First-principles data

According to r2SCAN+SOC, conduction electrons in defect chalcopyrite zinc selenogallate has a thermoelectric power (TEP) at 300 K with doping of 1e+18 per cubic centimetre of -269 μV/K, a thermoelectric power (TEP) at 300 K with doping of 1e+19 per cubic centimetre of -104 μV/K and a thermoelectric power (TEP) at 300 K with doping of 1e+20 per cubic centimetre of -32 μV/K.

At the HSE06+SOC level, conduction electrons in inverse spinel magnesium gallium oxide (Imma) shows a thermoelectric power (TEP) at 300 K with doping of 1e+18 per cubic centimetre of -335 μV/K, a thermoelectric power (TEP) at 300 K with doping of 1e+19 per cubic centimetre of -153 μV/K and a thermoelectric power (TEP) at 300 K with doping of 1e+20 per cubic centimetre of -42 μV/K.

At the HSE06+SOC level, conduction electrons in AgZnInF6 (P-31c) shows a thermoelectric power (TEP) at 300 K with doping of 1e+18 per cubic centimetre of -404 μV/K, a thermoelectric power (TEP) at 300 K with doping of 1e+19 per cubic centimetre of -212 μV/K and a thermoelectric power (TEP) at 300 K with doping of 1e+20 per cubic centimetre of -66 μV/K.

At the r2SCAN+SOC level, holes in the valence band of RbLaW2O8 (rubidium lanthanum tungstate) (C2/m) (remark: The holes are so heavy that they may hop rather than move in bands, which the calculation assumes) shows a thermoelectric power (TEP) at 300 K with doping of 1e+18 per cubic centimetre of 706 μV/K, a thermoelectric power (TEP) at 300 K with doping of 1e+19 per cubic centimetre of 507 μV/K, a thermoelectric power (TEP) at 300 K with doping of 1e+20 per cubic centimetre of 309 μV/K and a thermoelectric power (TEP) at 300 K with doping of 1e+21 per cubic centimetre of 110 μV/K.

At the HSE06+SOC level, conduction electrons in ordered Sb2Te1.5Se1.5 (Cm) shows a thermoelectric power (TEP) at 300 K with doping of 1e+18 per cubic centimetre of -139 μV/K, a thermoelectric power (TEP) at 300 K with doping of 1e+19 per cubic centimetre of -83 μV/K and a thermoelectric power (TEP) at 300 K with doping of 1e+20 per cubic centimetre of -48 μV/K.

According to r2SCAN+SOC, holes in the valence band of ordered GeTe0.5Se0.5 (R-3m) (remark: The undoped crystal's own electrons and holes change the coefficient by 10 μV/K or more up to 10¹⁸ per cm³ at 600 K and up to 10¹⁹ at 900 K, and the second set's often at heavier doping and lower temperature too. Those values hang on the gap, and on giving electrons and holes the same relaxation time. r2SCAN usually makes a gap too narrow. HSE06 gives these bands a gap of 0.44 eV) has a thermoelectric power (TEP) at 300 K with doping of 1e+18 per cubic centimetre of 205 μV/K, a thermoelectric power (TEP) at 300 K with doping of 1e+19 per cubic centimetre of 82 μV/K and a thermoelectric power (TEP) at 300 K with doping of 1e+20 per cubic centimetre of 66 μV/K.

At the HSE06+SOC level, holes in the valence band of Sr2CaMoO6 (P21/c) (remark: The holes are so heavy that they may hop rather than move in bands, which the calculation assumes) shows a thermoelectric power (TEP) at 300 K with doping of 1e+18 per cubic centimetre of 818 μV/K, a thermoelectric power (TEP) at 300 K with doping of 1e+19 per cubic centimetre of 620 μV/K, a thermoelectric power (TEP) at 300 K with doping of 1e+20 per cubic centimetre of 422 μV/K and a thermoelectric power (TEP) at 300 K with doping of 1e+21 per cubic centimetre of 223 μV/K.

According to r2SCAN+SOC, electrons in PtSnS4 (P2/m) (remark: The undoped crystal's own electrons and holes change the coefficient by 10 μV/K or more up to 10¹⁸ per cm³ at 900 K, and the second set's often at heavier doping and lower temperature too. Those values hang on the gap, and on giving electrons and holes the same relaxation time. r2SCAN usually makes a gap too narrow. HSE06 gives these bands a gap of 1.82 eV) has a thermoelectric power (TEP) at 300 K with doping of 1e+18 per cubic centimetre of -558 μV/K, a thermoelectric power (TEP) at 300 K with doping of 1e+19 per cubic centimetre of -362 μV/K, a thermoelectric power (TEP) at 300 K with doping of 1e+20 per cubic centimetre of -182 μV/K and a thermoelectric power (TEP) at 300 K with doping of 1e+21 per cubic centimetre of -78 μV/K.

At the r2SCAN+SOC level, holes in the valence band of CaMg3O4 (Cmmm) shows a thermoelectric power (TEP) at 300 K with doping of 1e+18 per cubic centimetre of 588 μV/K, a thermoelectric power (TEP) at 300 K with doping of 1e+19 per cubic centimetre of 391 μV/K, a thermoelectric power (TEP) at 300 K with doping of 1e+20 per cubic centimetre of 211 μV/K and a thermoelectric power (TEP) at 300 K with doping of 1e+21 per cubic centimetre of 106 μV/K.

According to r2SCAN+SOC, holes in the valence band of 2H-molybdenum sulfoselenide (P63mc) (remark: The undoped crystal's own electrons and holes change the coefficient by 10 μV/K or more up to 10¹⁸ per cm³ at 900 K, and the second set's often at heavier doping and lower temperature too. Those values hang on the gap, and on giving electrons and holes the same relaxation time. r2SCAN usually makes a gap too narrow. HSE06 gives these bands a gap of 1.35 eV) has a thermoelectric power (TEP) at 300 K with doping of 1e+18 per cubic centimetre of 467 μV/K, a thermoelectric power (TEP) at 300 K with doping of 1e+19 per cubic centimetre of 272 μV/K, a thermoelectric power (TEP) at 300 K with doping of 1e+20 per cubic centimetre of 110 μV/K and a thermoelectric power (TEP) at 300 K with doping of 1e+21 per cubic centimetre of 27 μV/K.

According to r2SCAN+SOC, holes in Ba2Ca2BiAsO (I4mm) (remark: The undoped crystal's own electrons and holes change the coefficient by 10 μV/K or more up to 10¹⁹ per cm³ at 600 K and up to 10¹⁹ at 900 K, and the second set's often at heavier doping and lower temperature too. Those values hang on the gap, and on giving electrons and holes the same relaxation time. r2SCAN usually makes a gap too narrow. HSE06 gives these bands a gap of 0.39 eV) has a thermoelectric power (TEP) at 300 K with doping of 1e+18 per cubic centimetre of 358 μV/K, a thermoelectric power (TEP) at 300 K with doping of 1e+19 per cubic centimetre of 181 μV/K and a thermoelectric power (TEP) at 300 K with doping of 1e+20 per cubic centimetre of 55 μV/K.

At the r2SCAN+SOC level, holes in Ca6HfO8 (Fm-3m) shows a thermoelectric power (TEP) at 300 K with doping of 1e+18 per cubic centimetre of 754 μV/K, a thermoelectric power (TEP) at 300 K with doping of 1e+19 per cubic centimetre of 556 μV/K, a thermoelectric power (TEP) at 300 K with doping of 1e+20 per cubic centimetre of 359 μV/K and a thermoelectric power (TEP) at 300 K with doping of 1e+21 per cubic centimetre of 174 μV/K.

At the r2SCAN+SOC level, holes in Cs3VO(CO3)(O2)2 (Cm) (remark: The holes are so heavy that they may hop rather than move in bands, which the calculation assumes) shows a thermoelectric power (TEP) at 300 K with doping of 1e+18 per cubic centimetre of 780 μV/K, a thermoelectric power (TEP) at 300 K with doping of 1e+19 per cubic centimetre of 581 μV/K, a thermoelectric power (TEP) at 300 K with doping of 1e+20 per cubic centimetre of 382 μV/K and a thermoelectric power (TEP) at 300 K with doping of 1e+21 per cubic centimetre of 177 μV/K.

At the HSE06+SOC level, conduction electrons in Ag2S3 (Fdd2) shows a thermoelectric power (TEP) at 300 K with doping of 1e+18 per cubic centimetre of -523 μV/K, a thermoelectric power (TEP) at 300 K with doping of 1e+19 per cubic centimetre of -328 μV/K, a thermoelectric power (TEP) at 300 K with doping of 1e+20 per cubic centimetre of -158 μV/K and a thermoelectric power (TEP) at 300 K with doping of 1e+21 per cubic centimetre of -60 μV/K.

According to HSE06+SOC, holes in vacancy-ordered double perovskite Rb2SnBr6 (Fm-3m) has a thermoelectric power (TEP) at 300 K with doping of 1e+18 per cubic centimetre of 596 μV/K, a thermoelectric power (TEP) at 300 K with doping of 1e+19 per cubic centimetre of 400 μV/K, a thermoelectric power (TEP) at 300 K with doping of 1e+20 per cubic centimetre of 217 μV/K and a thermoelectric power (TEP) at 300 K with doping of 1e+21 per cubic centimetre of 96 μV/K.

At the HSE06+SOC level, conduction electrons in MgCd2O3 (Cc) shows a thermoelectric power (TEP) at 300 K with doping of 1e+18 per cubic centimetre of -324 μV/K, a thermoelectric power (TEP) at 300 K with doping of 1e+19 per cubic centimetre of -144 μV/K and a thermoelectric power (TEP) at 300 K with doping of 1e+20 per cubic centimetre of -39 μV/K.

At the r2SCAN+SOC level, electrons in Sr2ZnBiP (P21/m) (remark: The undoped crystal's own electrons and holes change the coefficient by 10 μV/K or more up to 10¹⁹ per cm³ at 600 K and up to 10¹⁹ at 900 K, and the second set's often at heavier doping and lower temperature too. Those values, of which some even have their sign reversed, hang on the gap, and on giving electrons and holes the same relaxation time. r2SCAN usually makes a gap too narrow. HSE06 gives these bands a gap of 0.68 eV) shows a thermoelectric power (TEP) at 300 K with doping of 1e+18 per cubic centimetre of -567 μV/K, a thermoelectric power (TEP) at 300 K with doping of 1e+19 per cubic centimetre of -370 μV/K, a thermoelectric power (TEP) at 300 K with doping of 1e+20 per cubic centimetre of -182 μV/K and a thermoelectric power (TEP) at 300 K with doping of 1e+21 per cubic centimetre of -52 μV/K.

According to r2SCAN+SOC, holes in Li3TaO4 (P2/c) has a thermoelectric power (TEP) at 300 K with doping of 1e+18 per cubic centimetre of 721 μV/K, a thermoelectric power (TEP) at 300 K with doping of 1e+19 per cubic centimetre of 523 μV/K, a thermoelectric power (TEP) at 300 K with doping of 1e+20 per cubic centimetre of 325 μV/K and a thermoelectric power (TEP) at 300 K with doping of 1e+21 per cubic centimetre of 139 μV/K.

At the HSE06+SOC level, conduction electrons in Bi2MgSnO6 (R3) shows a thermoelectric power (TEP) at 300 K with doping of 1e+18 per cubic centimetre of -564 μV/K, a thermoelectric power (TEP) at 300 K with doping of 1e+19 per cubic centimetre of -367 μV/K, a thermoelectric power (TEP) at 300 K with doping of 1e+20 per cubic centimetre of -183 μV/K and a thermoelectric power (TEP) at 300 K with doping of 1e+21 per cubic centimetre of -54 μV/K.

At the HSE06+SOC level, holes in the valence band of Ca5(PO4)3F (pentacalcium fluoride triphosphate) (P63/m) (remark: The holes are so heavy that they may hop rather than move in bands, which the calculation assumes) shows a thermoelectric power (TEP) at 300 K with doping of 1e+18 per cubic centimetre of 734 μV/K, a thermoelectric power (TEP) at 300 K with doping of 1e+19 per cubic centimetre of 536 μV/K, a thermoelectric power (TEP) at 300 K with doping of 1e+20 per cubic centimetre of 338 μV/K and a thermoelectric power (TEP) at 300 K with doping of 1e+21 per cubic centimetre of 148 μV/K.

According to HSE06+SOC, conduction electrons in AgCu2PS4 (Pmn21) has a thermoelectric power (TEP) at 300 K with doping of 1e+18 per cubic centimetre of -332 μV/K, a thermoelectric power (TEP) at 300 K with doping of 1e+19 per cubic centimetre of -159 μV/K, a thermoelectric power (TEP) at 300 K with doping of 1e+20 per cubic centimetre of -116 μV/K and a thermoelectric power (TEP) at 300 K with doping of 1e+21 per cubic centimetre of -58 μV/K.

At the r2SCAN+SOC level, holes in the valence band of Sr2CaPN (P4/mmm) (remark: The undoped crystal's own electrons and holes change the coefficient by 10 μV/K or more up to 10¹⁹ per cm³ at 900 K, and the second set's often at heavier doping and lower temperature too. Those values hang on the gap, and on giving electrons and holes the same relaxation time. r2SCAN usually makes a gap too narrow. HSE06 gives these bands a gap of 1.06 eV) shows a thermoelectric power (TEP) at 300 K with doping of 1e+18 per cubic centimetre of 449 μV/K, a thermoelectric power (TEP) at 300 K with doping of 1e+19 per cubic centimetre of 256 μV/K, a thermoelectric power (TEP) at 300 K with doping of 1e+20 per cubic centimetre of 99 μV/K and a thermoelectric power (TEP) at 300 K with doping of 1e+21 per cubic centimetre of 37 μV/K.

According to HSE06+SOC, conduction electrons in Cu2ZnTiS4 (I-42m) has a thermoelectric power (TEP) at 300 K with doping of 1e+18 per cubic centimetre of -552 μV/K, a thermoelectric power (TEP) at 300 K with doping of 1e+19 per cubic centimetre of -355 μV/K, a thermoelectric power (TEP) at 300 K with doping of 1e+20 per cubic centimetre of -177 μV/K and a thermoelectric power (TEP) at 300 K with doping of 1e+21 per cubic centimetre of -56 μV/K.

According to HSE06+SOC, holes in 6R-CaSi2 (R-3m) has a thermoelectric power (TEP) at 300 K with doping of 1e+18 per cubic centimetre of -11 μV/K, a thermoelectric power (TEP) at 300 K with doping of 1e+19 per cubic centimetre of -11 μV/K, a thermoelectric power (TEP) at 300 K with doping of 1e+20 per cubic centimetre of -11 μV/K and a thermoelectric power (TEP) at 300 K with doping of 1e+21 per cubic centimetre of -12 μV/K.

According to r2SCAN+SOC, holes in MgAl2Te3Se (P1) has a thermoelectric power (TEP) at 300 K with doping of 1e+18 per cubic centimetre of 528 μV/K, a thermoelectric power (TEP) at 300 K with doping of 1e+19 per cubic centimetre of 334 μV/K, a thermoelectric power (TEP) at 300 K with doping of 1e+20 per cubic centimetre of 175 μV/K and a thermoelectric power (TEP) at 300 K with doping of 1e+21 per cubic centimetre of 84 μV/K.

At the r2SCAN+SOC level, holes in the valence band of Ba3In2O6 (I4/mmm) shows a thermoelectric power (TEP) at 300 K with doping of 1e+18 per cubic centimetre of 576 μV/K, a thermoelectric power (TEP) at 300 K with doping of 1e+19 per cubic centimetre of 378 μV/K, a thermoelectric power (TEP) at 300 K with doping of 1e+20 per cubic centimetre of 188 μV/K and a thermoelectric power (TEP) at 300 K with doping of 1e+21 per cubic centimetre of 53 μV/K.

At the HSE06+SOC level, holes in the valence band of Sr2NBr (strontium nitride bromide) (R-3m) (remark: The holes are so heavy that they may hop rather than move in bands, which the calculation assumes) shows a thermoelectric power (TEP) at 300 K with doping of 1e+18 per cubic centimetre of 854 μV/K, a thermoelectric power (TEP) at 300 K with doping of 1e+19 per cubic centimetre of 656 μV/K, a thermoelectric power (TEP) at 300 K with doping of 1e+20 per cubic centimetre of 458 μV/K and a thermoelectric power (TEP) at 300 K with doping of 1e+21 per cubic centimetre of 264 μV/K.

At the r2SCAN+SOC level, conduction electrons in Ge(TeO3)2 (P21/c) shows a thermoelectric power (TEP) at 300 K with doping of 1e+18 per cubic centimetre of -689 μV/K, a thermoelectric power (TEP) at 300 K with doping of 1e+19 per cubic centimetre of -491 μV/K, a thermoelectric power (TEP) at 300 K with doping of 1e+20 per cubic centimetre of -297 μV/K and a thermoelectric power (TEP) at 300 K with doping of 1e+21 per cubic centimetre of -111 μV/K.

At the HSE06+SOC level, conduction electrons in GeO2 (germanium(IV) oxide) (C2) shows a thermoelectric power (TEP) at 300 K with doping of 1e+18 per cubic centimetre of -398 μV/K, a thermoelectric power (TEP) at 300 K with doping of 1e+19 per cubic centimetre of -208 μV/K and a thermoelectric power (TEP) at 300 K with doping of 1e+20 per cubic centimetre of -66 μV/K.

At the HSE06+SOC level, holes in YTaO4 (P21/c) shows a thermoelectric power (TEP) at 300 K with doping of 1e+18 per cubic centimetre of 644 μV/K, a thermoelectric power (TEP) at 300 K with doping of 1e+19 per cubic centimetre of 446 μV/K, a thermoelectric power (TEP) at 300 K with doping of 1e+20 per cubic centimetre of 252 μV/K and a thermoelectric power (TEP) at 300 K with doping of 1e+21 per cubic centimetre of 89 μV/K.

At the HSE06+SOC level, holes in the valence band of 4H-zinc monoselenide shows a thermoelectric power (TEP) at 300 K with doping of 1e+18 per cubic centimetre of 501 μV/K, a thermoelectric power (TEP) at 300 K with doping of 1e+19 per cubic centimetre of 307 μV/K, a thermoelectric power (TEP) at 300 K with doping of 1e+20 per cubic centimetre of 131 μV/K and a thermoelectric power (TEP) at 300 K with doping of 1e+21 per cubic centimetre of 30 μV/K.

According to r2SCAN+SOC, holes in the valence band of Mg(BF4)F (C2/c) (remark: The holes are so heavy that they may hop rather than move in bands, which the calculation assumes) has a thermoelectric power (TEP) at 300 K with doping of 1e+18 per cubic centimetre of 849 μV/K, a thermoelectric power (TEP) at 300 K with doping of 1e+19 per cubic centimetre of 650 μV/K, a thermoelectric power (TEP) at 300 K with doping of 1e+20 per cubic centimetre of 452 μV/K and a thermoelectric power (TEP) at 300 K with doping of 1e+21 per cubic centimetre of 252 μV/K.